{"formula": "a-SiO2 with an OH site density of 4.1 sites/nm²", "case": "reaction Ru(tmm)(CO)3 → Ru(tmm)(CO)2* + CO (Ru(tmm)(CO)3 = tricarbonyl(trimethylenemethane)ruthenium) at a full inhibitor layer of trimethoxy(phenyl)silane (bound by SiPh(OMe)3 + H* → SiC8H11O2* + CH4O; 2.1 per nm²), 1.45 nm² cell", "xc": "r2SCAN+rVV10", "remark": "one patch of a glass that a learned potential made; the slab has a lower form", "qB(reacting O, TS) from Bader charge analysis [e]": -1.47, "qB(reacting Ru, TS) from Bader charge analysis [e]": 0.88, "qB(reacting C, TS) from Bader charge analysis [e]": 1.16}
{"formula": "the aqueous cleavage of the Ga-N bond of GaCl2(H2O)-NH2 (a cluster model of GaN) by water", "case": "3 further explicit waters, in pure water, hydrolysis", "xc": "LC-ωPBE-D3(BJ)/SMD//B3LYP-D4", "remark": "this method missed its lab check; includes the metal's uptake of water; the metal may hold too few waters", "relative Gibbs energy of the pre-reactive complex (25 °C, separated reactants as zero) [kJ mol⁻¹]": 15.5, "free energy barrier to Ga–N bond breaking measured from the isolated reactants at 25 °C [kJ mol⁻¹]": 54.3, "ΔG(separated reactants → product complex) at 25 °C [kJ mol⁻¹]": 5.6}
{"formula": "the gas-phase reaction Si2H6 + NH3 → SiH2(SiH3)(NH2) + H2", "xc": "CCSD(T)//PBE0-D3(BJ)", "ΔH_298K for the reaction [kJ mol⁻¹]": -26.3}
{"formula": "monoclinic HfO2, space group P21/c, with C substituted on 6.25% of the cation sublattice", "case": "stress-free, one quasi-random Hf30C2O64 cell", "xc": "HSE06 on r2SCAN+rVV10 geometries", "remark": "not checked against measurements", "energy above the polar orthorhombic phase (Pca2_1) [meV per formula unit]": -75.7}
{"formula": "wet-etch step in which aqueous OH⁻ breaks the Ge-H bond of SiGe (modeled as the cluster Ge(GeH3)2(SiH3)-H)", "case": "3 further explicit waters, etchant at 1 mol/L, direct path with no adduct", "xc": "PBE0-D3(BJ)/SMD//B3LYP-D4", "remark": "this method missed its lab check; the change with temperature is unreliable; ωB97M-V's barriers for Ge and SiGe are far above those from measured etch rates", "log10 of the pseudo-first-order Eyring rate constant per bond in s⁻¹ at 80 °C and 1 mol/L etchant": -7.2}
{"formula": "clean Si(001)-2×1", "case": "reaction Ge2H6(g) → Ge2H5* + H* (dissociative adsorption) at the two atoms of one dimer (bare Ge and bare Ge), 2.36 nm² cell", "xc": "r2SCAN+rVV10", "remark": "not checked against measurements", "ΔE_ads before reaction (negative if bound) [eV]": -0.71, "reaction energy ΔE, separated reactants → product [eV]": -2.14}
{"formula": "oxygen interstitial impurity at the Σ75 asymmetric boundary in bcc molybdenum ((3 -4 0)/(2 -11 10), 52.2° misorientation)", "case": "site ranked 104 of 142 from the most stable by a learned potential, 0.67 solute atoms per nm²", "xc": "PBEsol + Landauer transport", "remark": "the same calculation in r2SCAN missed its lab check on pure metals' clean boundaries", "impurity-induced excess boundary resistance (resistance × area) [fΩ m²]": 0.040, "resistance–area product (RA) [fΩ m²]": 0.946, "mean electron reflection probability for incidence from the (3 -4 0) grain [%]": 53.8, "mean electron reflection probability for incidence from the (2 -11 10) grain [%]": 53.2, "specific Landauer conductance (per unit area) [×10¹⁵ S/m²]": 0.5654}
{"formula": "BBB(a) → B2(a) + B(a) on the Al-terminated (110) face of Al3Ta", "xc": "r2SCAN+rVV10//rev-vdW-DF2", "remark": "not checked against measurements", "reaction energy at infinite separation of the adsorbed species [eV]": 0.97}
{"formula": "Ga–O bond cleavage in Ga(OH)F(H2O)-OGa(OH)2(H2O) (a cluster model of Ga2O3) by H2O2 in aqueous solution with the reagent's O–O bond left intact", "case": "3 further explicit waters, etchant at 1 mol/L, a path on which the metal first binds the new group", "xc": "B3LYP-D4/C-PCM", "remark": "this method missed its lab check; the metal has fewer neighbors than in many solids, so may react far more easily than its film; the metal may hold too few waters; ωB97M-V's barriers on metals are below measured ones; forms with a further bridge, which can be much lower, were left out", "Gibbs free energy at 25 °C of the upper point relative to the lower point (points taken from the ωB97M-V barrier) [kJ mol⁻¹]": 46.1}
{"formula": "amorphous gallium-zinc oxide (1:1 Ga:Zn)", "case": "O atom (bonded to 2 Ga and 1 Zn; 2.60 Å from the defect) at an O vacancy holding one H (charge +1; as H on metal; the missing O was bonded to 2 Ga and 2 Zn; nearest metals Ga at 1.8 Å, Zn at 2.0 Å, Ga at 2.5 Å, Zn at 2.7 Å and Zn at 2.9 Å)", "xc": "DFT-r2SCAN", "remark": "not checked against measurements; a learned potential made the glass; without the cell's charged background, about 0.2 eV higher per unit of positive charge; with the core hole its sign may differ", "initial-state O 1s binding energy relative to the average for oxygen in the defect-free film [eV]": 0.06, "O 1s binding energy shift in the initial-state approximation, relative to the same atom without the defect [eV]": 0.05}
{"formula": "orthorhombic antipolar Hf0.5Zr0.5O2 (space group No. 61, Pbca) containing indium on 3.12% and tantalum on 3.12% of its cation sites", "case": "stress-free, one quasi-random Hf15Zr15InTaO64 cell", "xc": "r2SCAN+rVV10", "effective CN of Ta": 6.7, "mean bond length of tantalum atoms [Å]": 2.050, "effective CN of O": 3.4, "mean bond length of oxygen atoms [Å]": 2.137}
{"formula": "β-Si3N4(0001) with 6.0 NH2 and 6.0 NH per nm²", "case": "loss peak (mostly the scissor of NH2 bonded to Si) in the infrared difference spectrum (after less before, reacting groups only, field normal to the surface, 20 cm-1 line width) of the step N-H* + HfCp(NMe2)3 → N-Hf(C5H5)(NMe2)2* + HNMe2, 1.5 nm² cell", "xc": "r2SCAN+rVV10", "remark": "such values missed their lab check in r2SCAN+rVV10; the product may have lower forms", "ω_harm [cm^-1]": 1532}
{"formula": "gaseous WI⁺", "case": "quintet, cation of: tungsten monoiodide", "xc": "ωB97X-D3(BJ)", "R_W–I [Å]": 2.469}
{"formula": "clean NiSi(010) facet (space group No. 62 in the Pnma setting, shortest lattice vector b)", "case": "reaction MoCl5 → MoCl4* + Cl* at a full inhibitor layer of aniline (bound by aniline → C6H6N* + H*; 2.7 per nm²), less one molecule per cell,, 1.13 nm² cell, gas at 10 Pa", "xc": "transition-state theory on r2SCAN+rVV10", "remark": "not checked against measurements; an upper limit; other bonds change too; the slab has a lower form; with estimated vibrations", "lg(r_net / s⁻¹) per site, competing pathways excluded, T = 250 °C": 4.1, "lg(r_net / s⁻¹) per site, competing pathways excluded, T = 400 °C": 4.1, "lg(r_net / s⁻¹) per site, competing pathways excluded, T = 550 °C": 4.0}
{"formula": "AlAu", "sg": "P21/m", "case": "randomly distributed Au vacancies, 6.0 per 100 lattice sites, or 12% of the Au sites, atoms at rest, averaged over directions", "xc": "LDA + Kubo-Greenwood on PBEsol geometries", "remark": "not checked against measurements; the perfect host distorts too; a cell changed shape, which a film might not allow", "residual electrical resistivity [μΩ-cm]": 37.4, "specific residual resistivity of the defects ρ0/c [μΩ cm per % of sites]": 6.2}
{"formula": "dissociation of adsorbed BH2 into adsorbed BH and H on Ni(111)", "xc": "optB88-vdW//rev-vdW-DF2", "remark": "the same calculation in rev-vdW-DF2 missed its lab check", "ETS − EIS, with the adsorbed reactant as initial state [eV]": 0.15}
{"formula": "the aqueous equilibrium [Cu(H2O)4]⁺ + C3H6NO3⁻ ⇌ [Cu(C3H6NO3)(H2O)2] + 2 H2O", "case": "ligand, in any protonation state: L-serinate", "xc": "LC-ωPBE-D3(BJ)/SMD//B3LYP-D4 with no outer waters", "remark": "the same calculation in ωB97M-V/SMD missed its lab check; the method's mean absolute error on like measurements is 8.8 log units; a structure keeps a stray imaginary mode", "log10 of the association constant at 25 °C": 10.9}
{"formula": "AlHMe2 adsorbed on bare Rh(111)", "case": "coverage 1.01 per nm², intact", "xc": "r2SCAN+rVV10", "remark": "at best metastable, as a reacted form is lower in r2SCAN+rVV10", "adsorbate net charge from Bader analysis [e]": 0.79, "work function change upon adsorption [eV]": -0.48}
{"formula": "[Cu(C2H3O2)(OH)]- in aqueous media", "case": "linear, singlet, ligand bound by 1 carboxyl O; ligand, in any protonation state: acetate", "xc": "ωB97M-V/SMD//B3LYP-D4 with no outer waters", "IAO charge on Cu [e]": 0.66, "intrinsic atomic orbital charge on the acetate ligand [e]": -0.84, "hydroxide ligand IAO charge [e]": -0.82, "net atomic charge of the most positive H from IAO population analysis [e]": 0.368}
{"formula": "Si-terminated IrSi(011) with one Ir atom 0.6 Å below the surface replaced by Mg", "case": "axes b < a < c, Mg relaxes off the site", "xc": "rev-vdW-DF2", "remark": "this method missed its lab check on pure metals", "energy to replace one iridium atom with magnesium using the elemental solids as reservoirs [eV]": -0.04, "impurity segregation energy, E(this site) − E(same site type 3.5 Å deep) [eV]": -0.55}
{"formula": "a-InGaZnO4 model prepared by cooling at 270 K/ps", "case": "In atom (bonded to 6 O; 3.91 Å from the defect) at an O vacancy holding one H (charge -1; as H on metal; the missing O was bonded to 2 In, 1 Ga and 1 Zn; nearest metals Ga at 1.8 Å, Zn at 1.9 Å, In at 2.3 Å, In at 3.5 Å and In at 3.6 Å)", "xc": "LAK on r2SCAN geometries", "remark": "such values missed their lab check, which had only other elements; a learned potential made the glass; metals trap two of the electrons, and in HSE06 such forms are almost never as stable as charge +1; includes a lasting rearrangement of the glass", "¹¹⁵In quadrupole coupling C_Q (eQV_zz/h) [MHz]": -130}
{"formula": "H3O⁺-mediated Si–C bond hydrolysis in Si(CH3)3–CH3 (low-k SiCOH cluster model) in aqueous solution", "case": "3 further explicit waters, etchant at 1 mol/L, dissociative path", "xc": "ωB97M-V/C-PCM//B3LYP-D4", "remark": "this method missed its lab check; probably too high, as the hydronium must stay beside the bond", "relative Gibbs energy of the pre-reactive complex (25 °C, separated reactants as zero) [kJ mol⁻¹]": 46.3, "Gibbs energy of the first transition state relative to the separated reactants (Si-C breaks and H transfer, 25 °C) [kJ/mol]": 158.6, "Gibbs energy of the reaction intermediate referenced to the infinitely separated reactants (after bond scission, with no group in its place, 25 °C) [kJ mol⁻¹]": 133.3, "Gibbs free energy of TS2 (Si–O bond formation with H transfer) relative to the separated reactants at 25 °C [kJ mol⁻¹]": 132.7, "ΔG(separated reactants → product complex) at 25 °C [kJ mol⁻¹]": -54.2}
{"formula": "GaMe3 adsorbed on bare β-Ga2O3(010)", "case": "coverage 0.73 per nm², intact", "xc": "rev-vdW-DF2//r2SCAN+rVV10", "remark": "not checked against measurements; the surface is metastable, as it has a lower form; at best metastable, as a reacted form is lower in r2SCAN+rVV10", "Ead (negative values indicate attraction to the surface) [eV]": -1.12}
{"formula": "GaN", "case": "H_{i}-Sn_{Ga} associate, charge 0, Cs symmetry, local vibrational mode: the 2nd highest of 3", "xc": "HSE06 at r2SCAN's lattice", "vibrational wavenumber in the harmonic approximation using a cell with 72 sites and a single k point [cm^-1]": 1329}
{"formula": "one F atom replacing one O atom in amorphous In-Ga-Zn oxide (In:Ga:Zn atomic ratio 2:1:2)", "case": "at an O site originally bonded to Ga at 1.82 Å, In at 2.17 Å, In at 2.27 Å, In at 2.31 Å, Fermi level at the conduction band minimum, against ½F2 and ½O2", "xc": "DFT-r2SCAN", "remark": "a learned potential made the glass; not checked against measurements; one site in one model", "ΔEf (charge +1) [eV]": -0.77}
{"formula": "oxidation of SiH2(SiH3)-SiH3 (a cluster analogue of silicon) at its Si-Si linkage by H2O2 plus HF in aqueous media", "case": "3 further explicit waters, etchant at 1 mol/L, its parts already together, one-step oxidation", "xc": "B3LYP-D4/C-PCM", "remark": "this method missed its lab check", "Gibbs free energy at 25 °C of the upper point relative to the lower point (points taken from the ωB97M-V barrier) [kJ mol⁻¹]": 120.6}
{"formula": "Hf(OtBu)4 adsorbed on TiN(111), with a full layer of O in the places of the next N", "case": "coverage 0.68 per nm², intact", "xc": "r2SCAN+rVV10", "remark": "an idealized termination; a bond of the surface opens", "substrate deformation energy E_def,sub [eV]": 1.62, "energy cost of distorting the adsorbate from its free geometry to its adsorbed geometry [eV]": 0.83, "interaction energy (E_int) of the distorted fragments, adsorbate and surface [eV]": -3.93, "nonlocal vdW term of the adsorption energy [eV]": -0.96}
{"formula": "a 4-atom Ni cluster on Ru(0001), with a quarter layer of O in hcp hollows (2×2)", "case": "unreacted with the surface", "xc": "RPBE", "remark": "the same calculation in r2SCAN+rVV10 missed its lab check; rests on an intact structure that is metastable against reacting with the surface", "energy of the heaped or upright form less the flat-lying form [eV]": 0.62}
{"formula": "free pair of neutral lithium and zirconium atoms", "case": "lowest electronic state found, relative to the separate atoms", "xc": "scalar-relativistic MP2", "remark": "not checked against measurements", "interaction potential at an internuclear distance of 1.4 Å [eV]": 6.145, "interaction potential at an internuclear distance of 1.5 Å [eV]": 4.118, "interaction potential at an internuclear distance of 1.6 Å [eV]": 2.959, "interaction potential at an internuclear distance of 1.8 Å [eV]": 1.629, "interaction potential at an internuclear distance of 2 Å [eV]": 0.720, "interaction potential at an internuclear distance of 2.2 Å [eV]": 0.114}
{"formula": "Ru_4/ML-MoS2 (ML = monolayer)", "case": "unreacted with the surface", "xc": "HSE06+D3(BJ)//r2SCAN+rVV10", "remark": "the same calculation in r2SCAN+rVV10 missed its lab check", "energy of the heaped or upright form less the flat-lying form [eV]": -0.80}
{"formula": "Bi on Se's site in free-standing monolayer 1T-PtSe2", "xc": "DFT-HSE06", "remark": "such sites, shapes and spins missed their lab check", "spin magnetic moment per supercell, charge state +1 [Bohr magnetons]": 2, "dNN(Bi–Pt), q = +1 [Å]": 2.75, "Bader charge of Bi for the defect in charge state +1 [e]": 0.82, "spin magnetic moment per supercell, charge state 0 [Bohr magnetons]": 1, "dNN(Bi–Pt), q = 0 [Å]": 2.69, "Bader charge of Bi for the defect in charge state 0 [e]": 0.76}
{"formula": "OH-terminated m-HfO2(-111) (terminal OH: 2.3 nm⁻², bridging OH: 2.3 nm⁻²)", "case": "F atom (bonded to S, and to Hf of the surface) of intact adsorbed SF6, coverage 0.76 per nm²", "xc": "HSE06 ΔSCF on r2SCAN+rVV10 geometries", "remark": "not checked against measurements; less sure, as electrons probably drifted into a level that the hole pulls down", "F 1s core-level shift (CLS) from the line of F bound to S in gas-phase SF6 [eV]": -1.01}